Substitutional Ir on the Ti site in antiferrodistortive strontium titanium oxide (charge -1, atom: Sr with 12 O at 2.67 to 2.86 Å and 1 Ir at 3.38 Å, 3.4 Å from the defect) was studied in r²SCAN, where its Sr Bader charge q (ground state) equals 1.62 e and its shift in the QTAIM atomic charge of Sr from its value in the defect-free crystal equals -0.01 e.
single Sr atom on freestanding 1H-phase MoTe2 monolayer with two Te vacancies on opposite faces at nearest sites (relaxed adsorption geometry) was studied in r2SCAN+rVV10, where its Bader effective charge of Sr, positive for electron loss equals 1.46 e, its Sr magnetic moment (Hirshfeld) equals 0.00 Bohr magnetons, its M_tot equals 0.0 Bohr magnetons, its closest Sr–Mo distance equals 3.28 Å and its closest Sr–Te distance equals 3.43 Å.